Calculations on Ni9Bi in C2/m, no. 12 with DFT-r2SCAN (remark: the magnetic order is undecided) yield a net magnetic moment μ of 0.6 Bohr magnetons per atom.

With DFT-r2SCAN, we obtain for gold(III) phosphate (AuPO4) in C2/c, no. 15 a ΔH_f of -1.4 eV/atom.

Calculations on Cs3Sb2I6Cl3 in C2/c, no. 15 with HSEsol yield a mean atomic volume of 40 Å³/atom.

Calculations on NaCr4O2N3 in R-3m, no. 166 with DFT-r2SCAN yield a net magnetic moment μ of 0.0 Bohr magnetons per atom.

With r2SCAN+U, we obtain for Cs3NiO2(O2)2 in C2/c, no. 15 a ρ_calc of 3.86 g/cc and an energy relative to competing phases of 31 meV per atom.

Calculations on AgS3I in Pmna, no. 53 with r2SCAN+rVV10 yield a ΔH_f of -0.1 eV/atom.

With DFT-r2SCAN, we obtain for LiMnF3 in R3, no. 146 a ρ_calc of 3.52 g/cc and a cohesive energy per atom of 4.45 eV/atom.

With DFT-r2SCAN, we obtain for Sr2CuReO6 in P21/c a ΔH_f of -2.2 eV/atom.

Calculations on cubic antimony trioxide with r2SCAN+D4 yield a net magnetic moment μ of 0.0 Bohr magnetons per atom.

With r2SCAN+U, we obtain for vanadium(II) fluoride (VF2) in Pbcn, no. 60 a maximum altermagnetic spin splitting of 0.06 eV, an average altermagnetic spin splitting of 0.006 eV and an energy of the lowest non-altermagnetic order relative to the lowest altermagnetic order of 0.1 meV per magnetic atom.

With r2SCAN+D4, we obtain for LiAlSi2O6 in P1, no. 1 a ΔH_f of -3.0 eV/atom. In the lab, LiAlSi2O6 (spodumene, C2/c) shows a formation enthalpy of -3045 kJ/mol (298 K).

Calculations on Co3Al2Si in P-3m1, no. 164 with DFT-r2SCAN yield a ρ_calc of 6.53 g/cc, an energy relative to competing phases of 3 meV per atom, a cohesive energy per atom of 4.86 eV/atom and a density of states at the Fermi energy of 0.32 per eV per atom.